Within r2SCAN meta-GGA, EuHfSi2O7 [C2, No. 5] is found to have a Si 3p orbital occupancy per atom of 0.8, a barycentre of the filled part of the Si 3p band referenced to the valence band edge E_v of -8.66 eV, an O 2p orbital occupancy per atom of 4.8 and a barycentre of the filled part of the O 2p band referenced to the valence band edge E_v of -6.97 eV.
HfRhPtIn [I-4m2, No. 119] was studied in r2SCAN meta-GGA, where its In 5s orbital occupancy per atom equals 1.1, its occupied In 5s band center relative to the Fermi level equals -7.12 eV, its In 5p orbital occupancy per atom equals 2.4 and its occupied In 5p band center relative to the Fermi level equals -3.96 eV.
RbZn2F6 [P-31m, No. 162] was studied in r2SCAN meta-GGA, where its Rb 4p orbital occupancy per atom equals 6.0, its occupied Rb 4p band center relative to the Fermi level equals -6.98 eV, its Zn 3d orbital occupancy per atom equals 9.8, its occupied Zn 3d band center relative to the Fermi level equals -3.91 eV, its F 2p orbital occupancy per atom equals 5.7 and its occupied F 2p band center relative to the Fermi level equals -2.27 eV.
Hf2TiPd4P4 [Pm, No. 6] was studied in r2SCAN meta-GGA, where its Hf 5d orbital occupancy per atom equals 3.1, its occupied Hf 5d band center relative to the Fermi level equals -3.50 eV, its Ti 3d orbital occupancy per atom equals 2.9, its occupied Ti 3d band center relative to the Fermi level equals -2.41 eV, its Pd 4d orbital occupancy per atom equals 9.2 and its occupied Pd 4d band center relative to the Fermi level equals -4.08 eV.
Within r2SCAN+U, Ba2ScMoO6 [I4/mmm, No. 139] is found to have a Ba 5p orbital occupancy per atom of 5.9, a barycentre of the filled part of the Ba 5p band referenced to the valence band edge E_v of -11.92 eV, a Sc 3d orbital occupancy per atom of 1.2, a barycentre of the filled part of the Sc 3d band referenced to the valence band edge E_v of -3.94 eV, a Mo 4d orbital occupancy per atom of 3.5 and a barycentre of the filled part of the Mo 4d band referenced to the valence band edge E_v of -4.87 eV.
Sc4RuPd2Sn [R-3m, No. 166] was studied in r2SCAN meta-GGA, where its Sc 3d orbital occupancy per atom equals 1.8, its occupied Sc 3d band center relative to the Fermi level equals -2.26 eV, its Ru 4d orbital occupancy per atom equals 7.6, its occupied Ru 4d band center relative to the Fermi level equals -2.09 eV, its Pd 4d orbital occupancy per atom equals 9.3 and its occupied Pd 4d band center relative to the Fermi level equals -3.53 eV.
Within r2SCAN+U, Ag3Ni2RhO6 [C2/m, No. 12] is found to have an O 2p orbital occupancy per atom of 5.0 and an occupied O 2p band center relative to the Fermi level of -4.02 eV.
Within r2SCAN meta-GGA, Ba3In9Bi2 [Immm] is found to have a Bi 6s orbital occupancy per atom of 1.8, an occupied Bi 6s band center relative to the Fermi level of -10.75 eV, a Bi 6p orbital occupancy per atom of 3.4 and an occupied Bi 6p band center relative to the Fermi level of -2.62 eV.
Sr3Au2Al9 [Immm, No. 71] was studied in r2SCAN meta-GGA, where its Au 5d orbital occupancy per atom equals 9.6, its occupied Au 5d band center relative to the Fermi level equals -5.60 eV, its Al 3p orbital occupancy per atom equals 2.4 and its occupied Al 3p band center relative to the Fermi level equals -2.88 eV.
Within r2SCAN+rVV10, TlGeAsO4 [P21/m, No. 11] is found to have a Tl 6s orbital occupancy per atom of 1.9, a barycentre of the filled part of the Tl 6s band referenced to the valence band edge E_v of -2.67 eV, a Tl 6p orbital occupancy per atom of 0.6, a barycentre of the filled part of the Tl 6p band referenced to the valence band edge E_v of -2.32 eV, a Ge 4s orbital occupancy per atom of 0.6 and a barycentre of the filled part of the Ge 4s band referenced to the valence band edge E_v of -7.64 eV.
Within r2SCAN meta-GGA, V3Ni2Pd2As4 [Pm, No. 6] is found to have an As 4s orbital occupancy per atom of 1.6, an occupied As 4s band center relative to the Fermi level of -12.26 eV, an As 4p orbital occupancy per atom of 3.8 and an occupied As 4p band center relative to the Fermi level of -4.49 eV.
Hf4IrGa3 [Pmm2, No. 25] was studied in r2SCAN meta-GGA, where its Hf 5d orbital occupancy per atom equals 3.0, its occupied Hf 5d band center relative to the Fermi level equals -2.18 eV, its Ir 5d orbital occupancy per atom equals 7.9, its occupied Ir 5d band center relative to the Fermi level equals -3.34 eV, its Ga 4s orbital occupancy per atom equals 1.0 and its occupied Ga 4s band center relative to the Fermi level equals -7.05 eV.
V2Ni9Pd [P4/mmm, No. 123] was studied in r2SCAN meta-GGA, where its V 3d orbital occupancy per atom equals 3.9, its occupied V 3d band center relative to the Fermi level equals -2.89 eV, its Ni 3d orbital occupancy per atom equals 8.8, its occupied Ni 3d band center relative to the Fermi level equals -2.23 eV, its Pd 4d orbital occupancy per atom equals 9.4 and its occupied Pd 4d band center relative to the Fermi level equals -3.39 eV.
GaSeF [Pnnm, No. 58] was studied in r2SCAN+rVV10, where its Ga 4s orbital occupancy per atom equals 0.9, its barycentre of the filled part of the Ga 4s band referenced to the valence band edge E_v equals -5.93 eV, its Ga 4p orbital occupancy per atom equals 1.2, its barycentre of the filled part of the Ga 4p band referenced to the valence band edge E_v equals -3.31 eV, its Se 4p orbital occupancy per atom equals 4.2 and its barycentre of the filled part of the Se 4p band referenced to the valence band edge E_v equals -1.87 eV.
Within r2SCAN meta-GGA, Hf2NiGe [P21/m, No. 11] is found to have a Ge 4p orbital occupancy per atom of 3.2 and an occupied Ge 4p band center relative to the Fermi level of -3.20 eV.
ordered Zr0.75Ti0.25Mn2 [P3m1, No. 156] was studied in r2SCAN meta-GGA, where its Zr 4d orbital occupancy per atom equals 3.3, its occupied Zr 4d band center relative to the Fermi level equals -1.71 eV, its Ti 3d orbital occupancy per atom equals 2.9, its occupied Ti 3d band center relative to the Fermi level equals -1.22 eV, its Mn 3d orbital occupancy per atom equals 5.6 and its occupied Mn 3d band center relative to the Fermi level equals -2.80 eV.
Pd6GeAs2 [P-62m, No. 189] was studied in r2SCAN meta-GGA, where its As 4s orbital occupancy per atom equals 1.7, its occupied As 4s band center relative to the Fermi level equals -11.89 eV, its As 4p orbital occupancy per atom equals 3.5 and its occupied As 4p band center relative to the Fermi level equals -4.75 eV.
C8H6ClF3N2O4 [P-1] was studied in r2SCAN+rVV10, where its C 2p orbital occupancy per atom equals 2.5, its barycentre of the filled part of the C 2p band referenced to the valence band edge E_v equals -4.94 eV, its H 1s orbital occupancy per atom equals 0.6, its barycentre of the filled part of the H 1s band referenced to the valence band edge E_v equals -6.24 eV, its O 2p orbital occupancy per atom equals 4.7 and its barycentre of the filled part of the O 2p band referenced to the valence band edge E_v equals -3.56 eV.
Sr2Ru2Ga2C [C2/m] was studied in r2SCAN meta-GGA, where its Ru 4d orbital occupancy per atom equals 7.4, its occupied Ru 4d band center relative to the Fermi level equals -2.40 eV, its Ga 4s orbital occupancy per atom equals 1.4, its occupied Ga 4s band center relative to the Fermi level equals -6.25 eV, its Ga 4p orbital occupancy per atom equals 2.4 and its occupied Ga 4p band center relative to the Fermi level equals -1.90 eV.
Within r2SCAN meta-GGA, Ti3AgC [Cmcm, No. 63] is found to have a Ti 3d orbital occupancy per atom of 2.8, an occupied Ti 3d band center relative to the Fermi level of -1.80 eV, an Ag 4d orbital occupancy per atom of 9.7, an occupied Ag 4d band center relative to the Fermi level of -5.47 eV, a C 2p orbital occupancy per atom of 3.4 and an occupied C 2p band center relative to the Fermi level of -3.51 eV.
Within r2SCAN+rVV10, K5PdAuO2 [P4/mmm, No. 123] is found to have a K 3p orbital occupancy per atom of 5.9, a barycentre of the filled part of the K 3p band referenced to the valence band edge E_v of -14.57 eV, a Pd 4d orbital occupancy per atom of 9.2, a barycentre of the filled part of the Pd 4d band referenced to the valence band edge E_v of -1.55 eV, an Au 5d orbital occupancy per atom of 9.9 and a barycentre of the filled part of the Au 5d band referenced to the valence band edge E_v of -4.14 eV.
C7H10ClN3O3S [P-1, No. 2] was studied in r2SCAN+rVV10, where its N 2p orbital occupancy per atom equals 4.2, its barycentre of the filled part of the N 2p band referenced to the valence band edge E_v equals -5.25 eV, its S 3p orbital occupancy per atom equals 1.5, its barycentre of the filled part of the S 3p band referenced to the valence band edge E_v equals -6.92 eV, its Cl 3p orbital occupancy per atom equals 5.1 and its barycentre of the filled part of the Cl 3p band referenced to the valence band edge E_v equals -2.99 eV.
BaB2S6 [Cmce, No. 64] was studied in r2SCAN meta-GGA, where its Ba 5p orbital occupancy per atom equals 6.0, its barycentre of the filled part of the Ba 5p band referenced to the valence band edge E_v equals -12.50 eV, its B 2p orbital occupancy per atom equals 2.3, its S 3p orbital occupancy per atom equals 4.4 and its barycentre of the filled part of the S 3p band referenced to the valence band edge E_v equals -3.08 eV.
Within r2SCAN meta-GGA, YScGa [Pnma, No. 62] is found to have an Y 4d orbital occupancy per atom of 2.0, an occupied Y 4d band center relative to the Fermi level of -1.29 eV, a Sc 3d orbital occupancy per atom of 1.7, an occupied Sc 3d band center relative to the Fermi level of -1.11 eV, a Ga 4s orbital occupancy per atom of 1.2 and an occupied Ga 4s band center relative to the Fermi level of -6.12 eV.